Calculated properties

When ruthenium oxide (space group Pa-3) is calculated with revTPSS, the magnetic moment per atom is 0.0 μB/atom.
When La3LuSe6 (space group Pnnm) is calculated with r2SCAN+D4, the heat of formation is -2.3 eV per atom.